HSE run on Zn5SeTe4 (I-4m2), (100) surface, 4.2 Å film finished: theoretical lowest direct bandgap = 2.849 eV
r2SCAN+D3(BJ)-ATM+SOC run on Hf3Rh2PdGaAl2 (010) (Amm2), 18.6 Å thick layer finished: DOS near EF (about ±0.2 eV) = 0.553 states/eV per atom
rev-vdW-DF2 run on Au8Cu3 (C2/m), neutral copper-site vacancy (VCu) (next to 12 Au), supercell size: 33 atoms finished: DOS near EF (about ±0.4 eV) = 0.306 states/eV per atom
HSE run on Ge2Se3 (R-3m) finished: DOS near EF (about ±0.4 eV) = 0.366 states/eV per atom
HSE run on GaAl4BN6 (P3) finished: unit-cell edge length a = 5.248 Å, lattice parameter c = 4.851 Å
DFT-LDA run on Ca2Pt3Cu (R-3m) finished: DOS near EF (about ±0.4 eV) = 0.504 states/eV per atom
evGW0@r2SCAN run on TlCuS (P4/nmm), sheet, 1 layer finished: theoretical E_gap = 1.41 eV
GGA-PBEsol run on Heusler ZrCu2In finished: DOS near EF (about ±0.2 eV) = 0.330 states/eV per atom, mean Fermi speed = 6.900 10⁵ m/s
r2SCAN+rVV10 run on Fr2NaTlCl6 (Fm-3m) (remark: doubtful: it includes the strain energy of another functional's geometry) finished: enthalpy of formation = -1.79 eV atom⁻¹
r²SCAN run on PuPb2 (I41/amd), neutral lead self-interstitial (Pb(i)), 24-atom supercell, Pb-rich conditions (remark: doubtful: it includes the strain energy of another functional's geometry) finished: defect formation energy = 1.02 eV
OFR2 run on WReTe4 (P-1) finished: DOS near EF (about ±0.4 eV) = 0.339 states/eV per atom
r²SCAN run on RhPdZnAl (110) (P4mm), 8.5 Å thick layer finished: work function φ = 4.83 eV